First-principles data

According to LDA, Ag2CuAl in P4/mmm has a formation energy of -0.08 eV/atom.

At the PBE level, TaRuRhCo in Pmmm shows a formation energy of -0.32 eV/atom.

At the r²SCAN level, PdNiZn2 in Pmmm shows a formation energy of -0.40 eV/atom.

According to LDA, WMoSe2S2 in P3m1 (4/4 superlattice) has a formation energy of -0.86 eV/atom.

At the MACE-MPA-0 (machine-learned potential) level, vacancy-ordered double perovskite Cs2WCl6 in Fm-3m shows a formation energy of -1.56 eV/atom. Experiment gives it a formation enthalpy of -1446 kJ/mol (298 K, combustion calorimetry).

According to PBEsol, NbTiGe2 in Pmmm has a formation energy of -0.42 eV/atom.

According to LAK, Hf4Pt2AlGa in Pmmm (1 + 1 superlattice) (remark: doubtful: it includes the strain energy of another functional's geometry) has a formation energy of -0.67 eV/atom.

At the PBE level, RbLaZr2O6 in Amm2 shows a formation energy of -3.20 eV/atom.

At the PBE+D3(BJ) level, PtPdTe2Se2 in Pm shows a formation energy of -0.36 eV/atom.

According to r2SCAN+SOC, SrZnF4 in P4/mmm (remark: doubtful: it includes the strain energy of another functional's geometry) has a formation energy of -3.25 eV/atom.

At the LDA level, YNiC2 in Amm2 (remark: doubtful: it includes the strain energy of another functional's geometry) shows a formation energy of -0.40 eV/atom.

At the vdW-DF-cx level, FeCoPdPtB4 in Pm (1/1 superlattice) (remark: doubtful: it includes the strain energy of another functional's geometry) shows a formation energy of -0.22 eV/atom.